crystal & system & method & remark & result \\
\hline
amorphous gallium zinc oxide with an atomic Ga:Zn ratio of 1:5 & O atom (neighbours Zn at 1.91 Å (which has 4 O), Zn at 1.95 Å (4 O), Zn at 1.99 Å (4 O), Zn at 2.05 Å (4 O)), quenched structure 7, no defects, broadening of 1 eV, energy axis shifted so the ZnO peak matches experiment & LAK with a full core hole on r²SCAN geometries & not checked against measurements; a learned potential made the glass & cross section at the 1st of 3 maxima in the O K-edge NEXAFS spectrum 1.09 Mb; peak absorption cross section at the oxygen K edge (2nd peak out of 3) 0.91 Mb; O K-edge absorption cross section at the 3rd of 3 peaks 0.42 Mb \\
amorphous gallium zinc oxide with an atomic Ga:Zn ratio of 1:1 & O atom (neighbours Ga at 1.84 Å (which has 4 O), Ga at 1.86 Å (4 O), Zn at 1.95 Å (4 O)), sample from quench run 8, no defects, structurally rearranged to lower energy, line broadening of 1 eV, absolute energy scale set by the measured peak of ZnO & r²SCAN with a full core hole & not checked against measurements; a learned potential made the glass & cross section at the 1st of 3 maxima in the O K-edge NEXAFS spectrum 0.98 Mb; peak absorption cross section at the oxygen K edge (2nd peak out of 3) 1.32 Mb; O K-edge absorption cross section at the 3rd of 3 peaks 0.38 Mb \\
a-InGaZnO (In:Ga:Zn = 3:1:2) & O atom (of a hydroxyl; neighbours Zn at 2.11 Å (which has 4 O), In at 2.17 Å (5 O), In at 2.34 Å (6 O); H at 0.980 Å; 0.98 Å from the defect) at interstitial H (charge +1; as a hydroxyl; nearest metals Zn at 2.4 Å, In at 2.5 Å, Zn at 2.7 Å, In at 2.8 Å and Ga at 2.8 Å), broadening width 1 eV, energies corrected to reproduce the experimental peak in ZnO & r²SCAN with half a core hole & not checked against measurements; a learned potential made the glass & O K-edge peak absorption cross section (single peak) 1.58 Mb \\
amorphous indium gallium oxide with an atomic In:Ga ratio of 2:1 & O atom (neighbours Ga at 1.83 Å (which has 4 O), Ga at 1.88 Å (4 O), In at 2.45 Å (7 O), In at 2.62 Å (6 O)), quenched structure 1, no defects, broadening of 1 eV, energy axis shifted so the ZnO peak matches experiment & LAK with a full core hole on r²SCAN geometries & not checked against measurements; a learned potential made the glass & cross section at the 1st of 4 maxima in the O K-edge NEXAFS spectrum 1.20 Mb; peak absorption cross section at the oxygen K edge (2nd peak out of 4) 0.91 Mb; O K-edge absorption cross section at the 3rd of 4 peaks 0.44 Mb; maximum cross-section of the 4th of 4 peaks in the O K-edge absorption spectrum 0.37 Mb \\
amorphous In-Ga-Zn oxide (In:Ga:Zn = 3:2:1) & O atom (neighbours Ga at 1.82 Å (which has 4 O), Ga at 1.83 Å (4 O), In at 2.11 Å (6 O)), defect-free, quenched sample 4, 1 eV broadening, energy scale calibrated to ZnO's measured peak & r²SCAN with a full core hole & not checked against measurements; a learned potential made the glass & cross section at the 1st of 2 maxima in the O K-edge NEXAFS spectrum 0.68 Mb; peak absorption cross section at the oxygen K edge (2nd peak out of 2) 1.35 Mb \\
amorphous gallium zinc oxide with an atomic Ga:Zn ratio of 1:2 & O atom (neighbours Ga at 1.88 Å (which has 5 O), Zn at 1.97 Å (4 O), Zn at 1.98 Å (3 O), Zn at 1.98 Å (3 O); 2.61 Å from the defect) at an O vacancy (charge 0; the missing O was bonded to 1 Ga and 2 Zn; nearest metals Ga at 1.5 Å, Zn at 1.5 Å, Zn at 2.1 Å, Ga at 3.2 Å and Zn at 3.4 Å), broadening width 1 eV, energies corrected to reproduce the experimental peak in ZnO & LAK with a full core hole on r²SCAN geometries & not checked against measurements; a learned potential made the glass & O K-edge peak absorption cross section (single peak) 1.49 Mb \\
a-InGaZnO$_4$ at a low density of 4.75 g/cm³ & O atom (neighbours Ga at 1.81 Å (which has 4 O), Ga at 1.85 Å (4 O), Zn at 1.96 Å (4 O)), quenched structure 5, no defects, broadening of 1 eV, energy axis shifted so the ZnO peak matches experiment & r²SCAN with a full core hole & not checked against measurements; a learned potential made the glass & cross section at the 1st of 2 maxima in the O K-edge NEXAFS spectrum 1.25 Mb; peak absorption cross section at the oxygen K edge (2nd peak out of 2) 0.96 Mb \\
amorphous gallium zinc oxide with an atomic Ga:Zn ratio of 2:1 & O atom (neighbours Ga at 1.84 Å (which has 4 O), Ga at 1.86 Å (4 O), Ga at 1.89 Å (5 O)), quenched structure 3, no defects, broadening of 1 eV, energy axis shifted so the ZnO peak matches experiment & r²SCAN with a full core hole & not checked against measurements; a learned potential made the glass & O K-edge peak absorption cross section (single peak) 1.25 Mb \\